Simulation summary

NiSi2 in Fm-3m, randomly placed Ni atoms on Si sites, 5.8 per 100 lattice sites, or 9% of the Si sites, atoms at rest, averaged over directions | r²SCAN + Kubo-Greenwood on PBEsol geometries (remark: not checked against measurements; over 15% unsure, as the sampled cells differ) | residual resistivity 55.3 μΩ cm | residual resistivity per defect concentration 9.5 μΩ cm per % of sites
ditungsten nitride in I41/amd, randomly located tungsten vacancy defects (V_W), 12.0 per 100 lattice sites, or 18% of the W sites, atoms at rest, averaged over directions | LDA + Kubo-Greenwood on PBEsol geometries (remark: not checked against measurements) | residual resistivity 188 μΩ cm | residual resistivity per defect concentration 16 μΩ cm per % of sites
hafnium mononitride in Fm-3m, randomly distributed substitutional O on N sites, 5.8 per 100 lattice sites, or 12% of the N sites, atoms at rest, averaged over directions | LDA + Kubo-Greenwood on PBEsol geometries (remark: not checked against measurements) | residual resistivity 12.7 μΩ cm | residual resistivity per defect concentration 2.2 μΩ cm per % of sites
nickel monosilicide in Pnma, randomly distributed substitutional Ge on Si sites, 6.2 per 100 lattice sites, or 12% of the Si sites, atoms at rest, averaged over directions | LDA + Kubo-Greenwood on PBEsol geometries (remark: not checked against measurements; the extrapolation to zero broadening is over 20% unsure; may be somewhat high, as the method gives the perfect crystal a resistivity too) | residual resistivity 3.5 μΩ cm | residual resistivity per defect concentration 0.56 μΩ cm per % of sites
RuAl in Pm-3m, randomly placed interstitial H atoms, 2.8 per 100 lattice sites, atoms at rest, averaged over directions | PBEsol + Kubo-Greenwood (remark: not checked against measurements) | residual resistivity 2.2 μΩ cm | residual resistivity per defect concentration 0.78 μΩ cm per % of sites